First-principles data

crystal; symmetry; system; method; remark; result
B-Ta₂O₅; C2/c, monoclinic; Sn_Ta defect; HSE; "the carriers may be the host's own; a charge may not be stable; not checked against measurements"; highest stable charge state 1 e
otherwise clean GaN(10-10) surface; -; reaction CH3* + H* → CH4(g) (recombinative desorption) at two bonded surface atoms (In-CH3 and N-H), surface cell area 1.32 nm²; ωB97M-V//r2SCAN+rVV10; not checked against measurements; "ΔE_rxn (separated products) 2.08 eV; ΔE_rxn (adsorbed products, before desorption) 1.74 eV; energy cost of desorbing the gaseous product from the surface 0.34 eV"
bare a-HfO₂ modified by 2:1 Cl-for-O replacement (5.0/nm²); -; recoil ejection of HfCl4 from the surface, outward-normal kick to the whole HfCl₄ group incl. shared ligands, 1 Hf-O, 1 Hf-Cl and 1 Cl-Hf bonds to the surface, Hf 1.94 Å below the highest atom, 1.19 nm² cell, 0 K; r²SCAN; "not checked against measurements; a learned potential made the glass"; E_removal (neutral HfCl₄ to infinite separation, unrelaxed) 3.89 eV
Be-doped rock-salt ZnO (4 Be replacing Zn in 16 formula units); -; one SQS supercell relaxed to zero stress, P1 symmetry, pseudocubic a ≤ b ≤ c; LDA; "not checked against measurements; the rock-salt cell is probably only metastable; the rock-salt cell is far from its ideal form; functionals give different forms of the rock-salt cell; includes local shifts around the defects"; "average polar shift of Zn in the a direction 0.012 Å; average Zn polar off-centering along b 0.071 Å; mean polar displacement Δ_Zn along c 0.304 Å; ionic polarisation using formal charges 35.5 μC/cm2"
clean (111) surface of silicon in its 2×2 adatom reconstruction; -; "reaction Sb(CH3)3(g) → Sb(CH3)2* + CH3* (dissociative adsorption; Sb(CH3)2 goes to the Si rest atom and CH3 to the Si adatom) at an adatom and the nearest rest atom (bare Si and bare Si), surface cell area 1.54 nm²"; HSE06-D3(BJ)//r2SCAN+rVV10; "r2SCAN+rVV10 missed its lab check on barriers; a spin crossing wasn't calculated; the path was followed in a higher electronic state"; "relative energy of the transition state (zero = separated reactants) -0.32 eV; barrier for the reverse reaction 2.65 eV"
amorphous Ru₅₀Zr₅₀ with one added Au atom; -; largest-void insertion with ionic relaxation, mean of the per-site values; r²SCAN; a learned potential made the glass; "net Bader charge on Au in the relaxed resting position -1.45 e; Bader volume of Au at rest 24.1 Å^3; local moment on the Au atom at its resting site 0 Bohr magnetons; separation of the gold atom from its closest neighbor in the relaxed state 2.70 Å"
gaseous B(OH2); -; name: aquaboron; PBE0-D3(BJ)//ωB97X-D3(BJ); "not checked against measurements; the neutral has a lower form; this method's vertical and adiabatic electronic energies are in an impossible order, so at least one is poor"; AEA to a weakly bound anionic complex of fragments 5.48 eV
Al–P bond oxidation in Al(OH)₂(H₂O)-PH₂ (AlP cluster model) by aqueous H₂O₂; -; 3 additional explicit water molecules, 1 M etchant, stepwise oxidation, alternative to the lowest pathway found; ωB97M-V/C-PCM//B3LYP-D4; "this method missed its lab check; probably too high, as this functional overestimates saddles with a long O-O bond; the metal has fewer neighbors than in many solids, so may react far more easily than its film; the metal may hold too few waters; ωB97M-V's barriers on metals are below measured ones"; free energy of activation ΔG_act (25 °C, max. rise from reactants or any prior minimum) 74.4 kJ/mol
clean (10-10) surface of GaN; -; "C atom (bonded to O and Mo; one of 5 alike) of intact adsorbed Mo(CO)6, coverage 1.01 × 10¹⁴ cm⁻²"; r2SCAN ΔSCF on r2SCAN+rVV10 geometries; not checked against measurements; initial-state part of the C 1s shift (relative to C bonded to O and Mo in gaseous hexacarbonylmolybdenum) 0.52 eV
ZrSSe(Se-Zr-S)/ZrS₂ in AbC AbC stacking, ZrSSe on top and its atoms listed from the bottom; -; site order bottom to top, uppercase = anion, coherently strained layers; optB86b-vdW; not checked against measurements; "energy of the valence band top measured from the vacuum level above -5.913 eV; conduction band edge Ec relative to the vacuum level on the upper side -5.430 eV"
gas-phase reaction Rh(CH₃O)₂Cl + CH₃OH → Rh(CH₃O)₃ + HCl; -; -; ωB97M-V//ωB97X-D3(BJ); -; "Eckart tunnelling factor κ at 100 °C for the highest TS 1; Eckart tunnelling factor κ at 200 °C for the highest TS 1; Eckart tunnelling factor κ at 300 °C for the highest TS 1; Eckart tunnelling factor κ at 400 °C for the highest TS 1"
a Ga vacancy near the interface of Si3N4 on the polar faces of Al0.25Ga0.75N; -; 3.2 Å into the Al0.25Ga0.75N from interface 1, the metal face, (0001), of Al0.25Ga0.75N against Si3N4, at a site bonded to 4 N, Fermi level at the VBM of Al0.25Ga0.75N, against α-Ga; HSE; "one site in one model; the defect moves or rebonds away from this site; includes a wider rearrangement of the stack; a hybrid's energy for a metal is a doubtful reference; not checked against measurements"; E_f (q = +2) 5.55 eV
amorphous SiO₂ with 4.1 F atoms/nm²; -; "surface F atom (bonded to Si, and to Zr of the adsorbate; 0.5 Å below the adsorbate-free surface's top heavy atom) beside intact adsorbed ZrCl4, coverage 0.69 × 10¹⁴ cm⁻²"; HSE06 ΔSCF on r2SCAN+rVV10 geometries; "its lab check passed, but had no case like this; one small patch, and a learned potential made the glass; the surface is metastable, as it has a lower form"; F 1s core ionization energy (relative to the vacuum level of the surface with no adsorbate, calibrated using one experimental peak) 693.82 eV
HfO₂/SiO₂ (IL)/Si(001); -; "Hf atom (bonded to 6 O at 1.92 to 2.24 Å; 2.4 Å from the defect's centre; 2.3 Å into the amorphous HfO2 from the SiO2/HfO2 interface nearest the channel's upper face) at an O vacancy (charge +2; 1.1 Å into the amorphous HfO2 from the SiO2/HfO2 interface nearest the channel's upper face) in a stack"; r2SCAN ΔSCF on HSE06 geometries; "atoms' shifts narrowly missed their lab check; one small model of the interface; includes a wider rearrangement of the stack; without the defect, a final state kept from drawing electrons into an empty level; a final state kept from drawing electrons into an empty level; the frozen core made Hf's shifts 21% too large in test molecules"; Hf 4f CLS vs. the same atom with the defect absent 0.44 eV
InGaZnO₄ quenched into the amorphous state at 3 K ps⁻¹; -; "Ga atom (bonded to 4 O; 3.31 Å from the defect) at an O vacancy (charge +2; the missing O was bonded to 2 In and 1 Ga; nearest metals In at 2.0 Å, Ga at 2.1 Å, Ga at 2.5 Å, In at 2.7 Å and Ga at 3.3 Å)"; HSE06 on r2SCAN geometries; "such values missed their lab check; a learned potential made the glass"; ⁷¹Ga quadrupolar coupling constant C_Q 12.4 MHz
the reaction AlH(CH3)2* → Al(CH3)2* + H* on Al/Ni-terminated NiAl(110) precovered with 22.4 Ni per nm²; -; 0.94 nm² cell; r2SCAN+rVV10//rev-vdW-DF2; "the same calculation in rev-vdW-DF2 missed its lab check on clean surfaces' barriers; the surface itself rearranges; may include the slab's own magnetism; the program warned about an electronic state; the layer rearranges into a higher form than its reference, and a lower one may exist; an adsorbed state may be short-lived; it may split as it lands"; forward barrier Ea,fwd, referenced to the adsorbed reactant 0.08 eV
Ta2N; P-31m; interstitial C, C takes a site of N and pushes that atom out, under 1 bar each of CH4 and H2, if no compound forms; PBEsol on rescaled r2SCAN geometries; "not checked against measurements; the lowest interstitial has a host atom off its site, which may take a high barrier to reach; in the undisturbed crystal it would dissolve less, bind to vacancies more strongly and perhaps move faster; beyond the dilute limit, so only a formal value"; "common logarithm of the equilibrium C-to-host atom ratio in solid solution at 400 °C 0.7; common logarithm of the equilibrium C-to-host atom ratio in solid solution at 800 °C 2.6"
SiI₃CH₃* → CH₃* + SiI₃* on the Si-terminated (10-11) surface of hexagonal MoSi₂; -; -; harmonic transition-state theory on optB88-vdW//rev-vdW-DF2; "the same calculation in rev-vdW-DF2 missed its lab check on barriers; the surface itself rearranges; an adsorbate has partly split"; log10 of the reverse rate constant in s⁻¹ at 300 °C, per site at unit coverages -7.7
luzonite AlGa₃As₄; P-43m, cubic; Bi_Ga defect, atomically ordered alloy; DD-RSH-CAM; -; "highest stable charge state 2 e; lowest thermodynamically stable charge state 0.00 e"
Al₂MgO₄ spinel; Fd-3m, cubic; Re_Al defect; DD-RSH-CAM; "spin-orbit coupling matters here, and is left out; less sure for a partly filled d or f shell; the carriers may be the host's own; a charge may not be stable; the host's gap may be too wide"; "(4+/3+) level relative to the valence band maximum 0.89 eV; (4+/3+) level's depth below the conduction band minimum 8.35 eV"
reaction Co(acac)2(g) + 2 SiH3N(CH3)2(g) → CoSi2(s) + 2 HN(CH3)2(g) + 2 CH3CCH(g) + 2 HCHO(g) + 2 CO(g) + 3 H2(g); -; acac: acetylacetonate; rev-vdW-DF2; this method missed its lab check, putting depositions too far uphill; "ΔE_elec of reaction 7.21 eV; Gibbs free energy change at 200 °C for gaseous reactants and products each at 1 bar 0.93 eV; Gibbs free energy change at 300 °C for gaseous reactants and products each at 1 bar -0.23 eV; Gibbs free energy change at 400 °C for gaseous reactants and products each at 1 bar -1.39 eV"
amorphous In-Ga-Zn oxide (In:Ga:Zn = 5:1:6); -; "O atom (bonded to 1 In and 3 Zn; 2.53 Å from the defect) at an O vacancy (charge +2; the missing O was bonded to 2 In and 2 Zn; nearest metals Zn at 2.1 Å, In at 2.2 Å, In at 2.3 Å, Zn at 2.4 Å and Zn at 3.2 Å)"; HSE06 on r2SCAN geometries; "such values missed their lab check; a learned potential made the glass"; ¹⁷O quadrupolar coupling constant C_Q 2.13 MHz
MgO(100) with 2 F substituted for each O at 0.7 per nm², from the bare surface; -; recoil ejection of F from the surface, F atom 1.86 Å below the topmost atom, with 5 F-Mg bonds to the surface, 15.3 eV recoil along the outward surface normal, 1.41 nm² cell, 0 K, single trajectory; r2SCAN molecular dynamics; -; "atomic-sphere-projected spin magnetic moment of the fluorine at 40.03 fs into the trajectory 0.00 Bohr magnetons; atomic-sphere-projected spin magnetic moment of the fluorine at 48.05 fs into the trajectory 0.00 Bohr magnetons; atomic-sphere-projected spin magnetic moment of the fluorine at 57.7 fs into the trajectory 0.20 Bohr magnetons"
Ca-doped, O-deficient Pca2_1 HfO₂ with Ca on 3.12% of cation sites and O vacancies on 1.56% (charge-compensating) plus 3.12% (uncompensated) of the O sites; -; unstressed, one Hf₃₁CaO₆₁ SQS, uniform polarization inversion, polar → tetragonal → reversed polar; LDA; "not checked against measurements; probably an upper bound"; ferroelectric switching energy barrier 62.6 meV per formula unit